| compound | space group | system | method | remark | result |
|---|---|---|---|---|---|
| Cu | Fm-3m, cubic | Rh_Cu at the (111) intrinsic stacking fault | RPBE on r2SCAN geometries | not checked against measurements | segregation energy at the site closest to the fault plane (negative = bound) 0.021 eV; E_seg at the most stable site near the fault, negative for binding -0.006 eV |
| F substituted for one Ta atom 0.6 Å beneath the N-terminated (10-11) surface of ε-TaN | - | structural relaxation displaces fluorine from the site | rev-vdW-DF2 | this method missed its lab check on pure metals; metastable, as the impurity lies over 1 eV lower away from the site; reference state: metastable, as a structure with a displaced host atom lies lower | E_seg (vs. equivalent site 3.7 Å deep, negative when this site is preferred) -3.43 eV |
| As substituting for one Co atom at a depth of 0.9 Å in Co/Si-terminated CoSi(100) | - | structural relaxation displaces arsenic from the site | r2SCAN+rVV10 on rescaled rev-vdW-DF2 geometries | the same calculation in rev-vdW-DF2 missed its lab check on pure metals; the slab may have a lower magnetic state | E_seg (vs. equivalent site 4.3 Å deep, negative when this site is preferred) -4.68 eV |
| Ir in place of one Ru atom 1.3 Å below the Al-terminated RuAl(100) surface | - | - | rev-vdW-DF2 | this method missed its lab check on pure metals; reference state: run without spin, though it may be magnetic | E_seg (vs. equivalent site 4.3 Å deep, negative when this site is preferred) 0.23 eV |
| TiN | Fm-3m | Cl on N's site at the coherent twin boundary through the cations on (111) | RPBE on r2SCAN geometries | not checked against measurements; the reference site may not be converged | segregation energy at the site closest to the fault plane (negative = bound) -0.102 eV |
| N-substituted NiAl(100) (Al-terminated, one Al → N, site depth 2.9 Å) | - | structural relaxation displaces nitrogen from the site | RPBE on rescaled rev-vdW-DF2 geometries | the same calculation in rev-vdW-DF2 missed its lab check on pure metals; run without spin, though it may be magnetic; a host atom moved far off its site; metastable, as a structure with a displaced host atom lies lower; reference state: run without spin, though it may be magnetic | E_seg (vs. equivalent site 5.7 Å deep, negative when this site is preferred) -1.10 eV |
| chlorine substituting for a single silicon atom 0.6 Å beneath the nickel-terminated (100) surface of delta-Ni2Si | - | b < a < c setting, Cl relaxes off-site | r2SCAN+rVV10 on rescaled rev-vdW-DF2 geometries | the same calculation in rev-vdW-DF2 missed its lab check on pure metals; reference state: metastable, as a structure with a displaced host atom lies lower | E_seg (vs. equivalent site 3.5 Å deep, negative when this site is preferred) -3.74 eV |
| Al | Fm-3m, cubic | Cu substituting for Al at the (111) coherent twin boundary | PBEsol on rescaled r2SCAN geometries (VASP) | not checked against measurements | segregation energy at the site closest to the fault plane (negative = bound) 0.023 eV; E_seg at the most stable site near the fault, negative for binding -0.014 eV |
| Si | P63/mmc, hexagonal | substitutional selenium atom occupying the silicon site at the (0001) stacking fault of type I3 (T2), in the q = 0 charge state | r2SCAN (VASP) | not checked against measurements | segregation energy at the site closest to the fault plane (negative = bound) 0.108 eV; E_seg at the most stable site near the fault, negative for binding -0.012 eV; Δγ per 1% of sites (dilute random solution estimate) 6.3 mJ/m² |
| GaAs | F-43m, cubic | Ti_Ga at the (111) intrinsic stacking fault, in the q = +1 charge state | PBEsol on rescaled r2SCAN geometries (VASP) | not checked against measurements; uncertain by about 0.005 eV from the potential step across the fault | dopant segregation energy at the site closest to the fault plane, taken from the side of the polar fault with the lower dopant energy, negative values meaning segregation is favored -0.117 eV |
| SiC | P63mc, hexagonal | substitutional Pb on the Si site at the (3,1) single Shockley stacking fault on the (0001) plane, 4H polytype, Zhdanov symbol read towards the Si-terminated face, charge state q = 0 | r2SCAN (VASP) | not checked against measurements | segregation energy at the site closest to the fault plane (relative to the bulk hexagonal site, negative if bound) 0.056 eV; segregation energy at the most stable site near the fault (relative to the bulk hexagonal site, negative if bound) 0.001 eV |
| Ge | P63/mmc | interstitial Na at the I3 (T2) stacking fault on (0001), charge +1 | HSE06 on r2SCAN geometries (VASP) | not checked against measurements | segregation energy at the most favorable site in or next to the fault (negative if bound) 0.015 eV |
| Si-terminated C49-TiSi2(021) with one Ti atom 4.2 Å below the surface replaced by Br | - | axes a < c < b, Br relaxes off the site | r2SCAN+rVV10 on rescaled rev-vdW-DF2 geometries | the same calculation in rev-vdW-DF2 missed its lab check on pure metals; the real surface would probably be partly covered by its own adatoms; reference state: metastable, as a structure with a displaced host atom lies over 1 eV lower | E_seg (vs. equivalent site 4.5 Å deep, negative when this site is preferred) 0.15 eV |
| Ag | Fm-3m, cubic | Ag-site Ir at the energy barrier top for 1/6[11-2] shear on (111) | RPBE on r2SCAN geometries | not checked against measurements | segregation energy at the site closest to the fault plane (negative = bound) 0.069 eV; E_seg at the most stable site near the fault, negative for binding -0.001 eV |
| Ru | Fm-3m, cubic | Si substituting for Ru at the (111) coherent twin boundary | RPBE on r2SCAN geometries | not checked against measurements; the reference site may not be converged | segregation energy at the site closest to the fault plane (negative = bound) 0.042 eV; E_seg at the most stable site near the fault, negative for binding -0.024 eV |
| Al3Sc | Pm-3m | Nb on Al's site at the coherent twin boundary on (111), a mirror twin | r2SCAN (VASP) | not checked against measurements; the reference site may not be converged | segregation energy at the site closest to the fault plane (negative = bound) -0.016 eV; E_seg at the most stable site near the fault, negative for binding -0.071 eV; change in the fault energy per 1% of sites (of the Al sites, estimated for a dilute random solution) -4.7 mJ/m² |
| Mo | Im-3m, cubic | Mo-site Ir at the energy barrier top for 1/2[1-11] shear on (110) | r2SCAN | not checked against measurements | segregation energy at the site closest to the fault plane (negative = bound) -0.780 eV; Δγ per 1% of sites (dilute random solution estimate) -47.5 mJ/m² |
| AlN | P63mc, hexagonal | Si substituting for N at the I2 intrinsic stacking fault on (0001), in the q = -1 charge state | PBEsol on r2SCAN geometries | not checked against measurements | dopant segregation energy at the site closest to the fault plane, taken from the side of the polar fault with the lower dopant energy, negative values meaning segregation is favored -0.025 eV; minimum segregation energy over sites near the planar fault, for the side of the polar fault on which the defect has the lower energy, negative if bound to the fault -0.168 eV |
| ZnO | P63mc, hexagonal | H on an interstitial site at the growth-type I1 stacking fault on (0001), in the q = +1 charge state | PBEsol on r2SCAN geometries | not checked against measurements | minimum segregation energy over sites in the planar fault, for the side of the polar fault on which the defect has the lower energy, negative if bound to the fault -0.011 eV |
| Rh | Fm-3m | Se on Rh's site at the intrinsic stacking fault on (111) | RPBE on r2SCAN geometries | not checked against measurements | segregation energy at the site closest to the fault plane (negative = bound) -0.135 eV |
| AlAs | F-43m, cubic | V_As at the (111) ISF, in the q = +1 charge state | HSE06 on r2SCAN geometries | not checked against measurements | dopant segregation energy at the site closest to the fault plane, taken from the side of the polar fault with the lower dopant energy, negative values meaning segregation is favored -0.010 eV |
| Au | Fm-3m, cubic | Cd_Au at the (111) intrinsic stacking fault | RPBE on rescaled r2SCAN geometries (VASP) | not checked against measurements | segregation energy at the site closest to the fault plane (negative = bound) -0.038 eV |
| GaN | F-43m | Al on Ga's site at the intrinsic stacking fault on (111), charge 0 | r2SCAN | not checked against measurements | segregation energy at the site closest to the fault plane (negative = bound) -0.014 eV; Δγ per 1% of sites (dilute random solution estimate) -0.5 mJ/m² |
| Ir | Fm-3m, cubic | P substituting for Ir at the (111) coherent twin boundary | r2SCAN | not checked against measurements; a lower structure may be missing | segregation energy at the site closest to the fault plane (negative = bound) -0.148 eV |